Calculated properties

* GePRu2Sr (I4mm), Ge_i[0] defect, 25-atom cell, from the pure elements: DFT-LDA (remark: doubtful: it includes the strain energy of another functional's geometry) E_form 2.64 eV
* Ti3W (Cmcm), neutral W vacancy, 32-atom cell, W-rich: PET-OMAD-S (machine-learned potential) E_form 1.29 eV
* LaCr6S8 (R-3), neutral Cr vacancy, 30-atom cell, from the pure elements: PET-OMat-S (machine-learned potential) E_form 1.62 eV
* Al2CoRh (Fm-3m), Rh_Al[0] defect, 32-atom cell, from the pure elements: HSE06 hybrid DFT (remark: doubtful: it includes the strain energy of another functional's geometry) E_form 3.09 eV